Simulation summary

[r2SCAN+rVV10] orthorhombic Na2S5(011) on top of tetragonal BaO2(001): work of separation per unit area = 0.26 J m-2, shortest interatomic distance across the interface = 2.27 angstrom, interface dipole barrier = 0.05 eV
[r2SCAN+rVV10] tetragonal MoB(001) on top of rhombohedral SrNiF6(11-20) (remark: this method failed a lab check: work of separation): work of separation per unit area = 2.09 J m-2
[r2SCAN+rVV10] Pb(001) on V-ended V2AlC(0001) (211 MAX structure): interface separation energy = 2.59 J m-2, interfacial work of adhesion (bounded above by 2γ of the metal) = 0.93 J m-2, contact angle = 0 °, interfacial separation = 2.35 angstrom
[r2SCAN+rVV10] F-43m InP(110) on F-43m CdSe(110): work of separation per unit area = 1.25 J m-2, shortest interatomic distance across the interface = 2.53 angstrom, interface dipole barrier = -0.12 eV
[r2SCAN+rVV10] Fm-3m MgO(100) on Immm Rb2PtS2(011): work of separation per unit area = 0.38 J m-2, shortest interatomic distance across the interface = 2.94 angstrom, interface dipole barrier = 0.84 eV
[r2SCAN+rVV10] O-terminated PtCoO2(01−11) covered by CuPd(110): interface separation energy = 2.35 J m-2, interfacial work of adhesion (bounded above by 2γ of the metal) = 2.35 J m-2, contact angle = 78 °, interfacial separation = 1.43 angstrom
[r2SCAN+rVV10] TaSi2(11−21) covered by Al(111): interface separation energy = 2.64 J m-2, interfacial work of adhesion (bounded above by 2γ of the metal) = 2.06 J m-2, contact angle = 0 °, interfacial separation = 1.94 angstrom
[r2SCAN+rVV10] cubic antiperovskite K3AuO(110) on top of cubic CaF2(110): work of separation per unit area = 0.60 J m-2, shortest interatomic distance across the interface = 2.28 angstrom, interface dipole barrier = -2.07 eV
[r2SCAN+rVV10] cubic Co2MnSi(111) on top of hexagonal Ru(0001): work of separation per unit area = 4.65 J m-2, shortest interatomic distance across the interface = 2.21 angstrom, junction contact potential = 0.22 eV
[r2SCAN+rVV10] cubic AlSb(110) on top of rhombohedral KErTe2(10-14): work of separation per unit area = 0.55 J m-2, shortest interatomic distance across the interface = 2.74 angstrom, interface dipole barrier = 1.10 eV
[r2SCAN+rVV10] Pa-3 SrN2O6(100) on I41/a ZrGeO4(001): work of separation per unit area = 0.50 J m-2, shortest interatomic distance across the interface = 2.30 angstrom, interface dipole barrier = 0.42 eV
[r2SCAN+rVV10] monoclinic TaSb2(20-1) on top of orthorhombic YAlO3(001) (remark: this method failed a lab check: work of separation): work of separation per unit area = 0.60 J m-2
[r2SCAN+rVV10] La(001) on Mo-ended Mo2B(001) (CuAl2 structure): interface separation energy = 2.97 J m-2, interfacial work of adhesion (bounded above by 2γ of the metal) = 1.68 J m-2, contact angle = 0 °, interfacial separation = 2.28 angstrom
[r2SCAN+rVV10] orthorhombic Pd3B(001) on top of body-centered cubic K(110): work of separation per unit area = 1.42 J m-2, shortest interatomic distance across the interface = 3.09 angstrom, junction contact potential = 2.63 eV
[r2SCAN+rVV10] zircon-type ZrSiO4(110) on top of tetragonal SnO2(101): work of separation per unit area = 1.71 J m-2, shortest interatomic distance across the interface = 1.76 angstrom, interface dipole barrier = 0.55 eV
[r2SCAN+rVV10] trigonal SrZn2As2(0001) on top of monoclinic ScTaO4(010): work of separation per unit area = 0.66 J m-2, shortest interatomic distance across the interface = 2.13 angstrom, interface dipole barrier = 0.76 eV